First-principles data

compound; space group; functional; result
Pt2CoAl; I4/mmm; r2SCAN; "imaginary part of the interband dielectric function at 0.5 eV 20; imaginary part of the interband dielectric function at 0.75 eV 23; imaginary part of the interband dielectric function at 1 eV 23; imaginary part of the interband dielectric function at 1.25 eV 23; imaginary part of the interband dielectric function at 1.5 eV 25; imaginary part of the interband dielectric function at 2 eV 24"
HfMoAs4; Cm; r2SCAN; "imaginary part of the interband dielectric function at 0.5 eV 24; imaginary part of the interband dielectric function at 0.75 eV 19; imaginary part of the interband dielectric function at 1 eV 16; imaginary part of the interband dielectric function at 1.25 eV 15; imaginary part of the interband dielectric function at 1.5 eV 17; imaginary part of the interband dielectric function at 2 eV 22"
Rh5IrB4; C2/m; r2SCAN; "imaginary part of the interband dielectric function at 3 eV 12; imaginary part of the interband dielectric function at 5 eV 10"
ScFeP; P-62m; r2SCAN; "imaginary part of the interband dielectric function at 0.5 eV 27; imaginary part of the interband dielectric function at 0.75 eV 32; imaginary part of the interband dielectric function at 1 eV 24; imaginary part of the interband dielectric function at 1.25 eV 18; imaginary part of the interband dielectric function at 1.5 eV 17; imaginary part of the interband dielectric function at 2 eV 18"
La6PtAg5; Cmmm; r2SCAN; "imaginary part of the interband dielectric function at 3 eV 6.8; imaginary part of the interband dielectric function at 5 eV 6.2"
Ni3B; Cmcm; r2SCAN; "imaginary part of the interband dielectric function at 3 eV 10; imaginary part of the interband dielectric function at 5 eV 6.4"
Li3MgHg2; P-3m1; r2SCAN; "imaginary part of the interband dielectric function at 0.5 eV 51; imaginary part of the interband dielectric function at 0.75 eV 39; imaginary part of the interband dielectric function at 1 eV 39; imaginary part of the interband dielectric function at 1.25 eV 33; imaginary part of the interband dielectric function at 1.5 eV 23; imaginary part of the interband dielectric function at 2 eV 14"
Ta6PtSb; Pm-3; r2SCAN; "imaginary part of the interband dielectric function at 3 eV 20; imaginary part of the interband dielectric function at 5 eV 13"
CaPt7Sb2P2; I4/mmm; r2SCAN; "imaginary part of the interband dielectric function at 0.5 eV 61; imaginary part of the interband dielectric function at 0.75 eV 36; imaginary part of the interband dielectric function at 1 eV 37; imaginary part of the interband dielectric function at 1.25 eV 40; imaginary part of the interband dielectric function at 1.5 eV 31; imaginary part of the interband dielectric function at 2 eV 24"
Pt9Ga2Sn; P4/mmm; r2SCAN; "imaginary part of the interband dielectric function at 0.5 eV 17; imaginary part of the interband dielectric function at 0.75 eV 18; imaginary part of the interband dielectric function at 1 eV 27; imaginary part of the interband dielectric function at 1.25 eV 30; imaginary part of the interband dielectric function at 1.5 eV 32; imaginary part of the interband dielectric function at 2 eV 48"
Sc6NiRh; I4/mmm; r2SCAN; "imaginary part of the interband dielectric function at 3 eV 9.3; imaginary part of the interband dielectric function at 5 eV 6.9"
KGaSb; Pmmn; r2SCAN+rVV10; "imaginary part of the interband dielectric function at 3 eV 7.2; imaginary part of the interband dielectric function at 5 eV 7.8"
La6Zn5Bi; Cmmm; r2SCAN; "imaginary part of the interband dielectric function at 3 eV 11; imaginary part of the interband dielectric function at 5 eV 5.9"
SrLa2SnO; P4/mmm; r2SCAN+rVV10; "imaginary part of the interband dielectric function at 0.5 eV 32; imaginary part of the interband dielectric function at 0.75 eV 27; imaginary part of the interband dielectric function at 1 eV 16; imaginary part of the interband dielectric function at 1.25 eV 11; imaginary part of the interband dielectric function at 1.5 eV 7.6; imaginary part of the interband dielectric function at 2 eV 11"
TaW2MnB4; Pmm2; r2SCAN; "imaginary part of the interband dielectric function at 0.5 eV 62; imaginary part of the interband dielectric function at 0.75 eV 35; imaginary part of the interband dielectric function at 1 eV 36; imaginary part of the interband dielectric function at 1.25 eV 36; imaginary part of the interband dielectric function at 1.5 eV 29; imaginary part of the interband dielectric function at 2 eV 21"
Sc2Au3; I4/mmm; r2SCAN; "imaginary part of the interband dielectric function at 3 eV 13; imaginary part of the interband dielectric function at 5 eV 10"
BaCu2Ga3; Cmcm; r2SCAN; "imaginary part of the interband dielectric function at 3 eV 17; imaginary part of the interband dielectric function at 5 eV 6.5"
Rh5Cu2GaB2; P4/mbm; r2SCAN; "imaginary part of the interband dielectric function at 3 eV 13; imaginary part of the interband dielectric function at 5 eV 7.5"
TiMo7; R-3m; r2SCAN; "imaginary part of the interband dielectric function at 0.5 eV 88; imaginary part of the interband dielectric function at 0.75 eV 44; imaginary part of the interband dielectric function at 1 eV 35; imaginary part of the interband dielectric function at 1.25 eV 38; imaginary part of the interband dielectric function at 1.5 eV 37; imaginary part of the interband dielectric function at 2 eV 30"
Ca2MgIr4Ge3; P-4m2; r2SCAN; "imaginary part of the interband dielectric function at 3 eV 12; imaginary part of the interband dielectric function at 5 eV 5.9"
MgZr3Ru2; P4/mmm; r2SCAN; "imaginary part of the interband dielectric function at 3 eV 14; imaginary part of the interband dielectric function at 5 eV 11"
Sc5S7; C2/m; r2SCAN; "imaginary part of the interband dielectric function at 3 eV 5.3; imaginary part of the interband dielectric function at 5 eV 9.4"
Y2ScCu4Ge2Si2; Immm; r2SCAN; "imaginary part of the interband dielectric function at 0.5 eV 40; imaginary part of the interband dielectric function at 0.75 eV 20; imaginary part of the interband dielectric function at 1 eV 16; imaginary part of the interband dielectric function at 1.25 eV 15; imaginary part of the interband dielectric function at 1.5 eV 17; imaginary part of the interband dielectric function at 2 eV 20"
HfNb4Ir5; P4/mmm; r2SCAN; "imaginary part of the interband dielectric function at 3 eV 28; imaginary part of the interband dielectric function at 5 eV 13"
Ta2VC2; R-3m; r2SCAN; "imaginary part of the interband dielectric function at 0.5 eV 45; imaginary part of the interband dielectric function at 0.75 eV 41; imaginary part of the interband dielectric function at 1 eV 28; imaginary part of the interband dielectric function at 1.25 eV 21; imaginary part of the interband dielectric function at 1.5 eV 24; imaginary part of the interband dielectric function at 2 eV 18"
ScRu2SiC; Cmcm; r2SCAN; "imaginary part of the interband dielectric function at 0.5 eV 63; imaginary part of the interband dielectric function at 0.75 eV 36; imaginary part of the interband dielectric function at 1 eV 30; imaginary part of the interband dielectric function at 1.25 eV 21; imaginary part of the interband dielectric function at 1.5 eV 22; imaginary part of the interband dielectric function at 2 eV 21"
Y3Rh4Ge4; Immm; r2SCAN; "imaginary part of the interband dielectric function at 0.5 eV 73; imaginary part of the interband dielectric function at 0.75 eV 46; imaginary part of the interband dielectric function at 1 eV 40; imaginary part of the interband dielectric function at 1.25 eV 32; imaginary part of the interband dielectric function at 1.5 eV 21; imaginary part of the interband dielectric function at 2 eV 14"
Ti4AuC2Bi; P-6m2; r2SCAN; "imaginary part of the interband dielectric function at 0.5 eV 111; imaginary part of the interband dielectric function at 0.75 eV 59; imaginary part of the interband dielectric function at 1 eV 35; imaginary part of the interband dielectric function at 1.25 eV 29; imaginary part of the interband dielectric function at 1.5 eV 23; imaginary part of the interband dielectric function at 2 eV 18"
YSc3Zn8; P3m1; r2SCAN; "imaginary part of the interband dielectric function at 3 eV 8.8; imaginary part of the interband dielectric function at 5 eV 12"
CoPdSb4; P2/m; r2SCAN; "imaginary part of the interband dielectric function at 0.5 eV 29; imaginary part of the interband dielectric function at 0.75 eV 22; imaginary part of the interband dielectric function at 1 eV 18; imaginary part of the interband dielectric function at 1.25 eV 24; imaginary part of the interband dielectric function at 1.5 eV 29; imaginary part of the interband dielectric function at 2 eV 35"
IrCu2Al4; Cmmm; r2SCAN; "imaginary part of the interband dielectric function at 0.5 eV 16; imaginary part of the interband dielectric function at 0.75 eV 13; imaginary part of the interband dielectric function at 1 eV 13; imaginary part of the interband dielectric function at 1.25 eV 17; imaginary part of the interband dielectric function at 1.5 eV 17; imaginary part of the interband dielectric function at 2 eV 15"
Mg3Ga12Al; P4/mmm; r2SCAN; "imaginary part of the interband dielectric function at 0.5 eV 203; imaginary part of the interband dielectric function at 0.75 eV 139; imaginary part of the interband dielectric function at 1 eV 122; imaginary part of the interband dielectric function at 1.25 eV 66; imaginary part of the interband dielectric function at 1.5 eV 36; imaginary part of the interband dielectric function at 2 eV 20"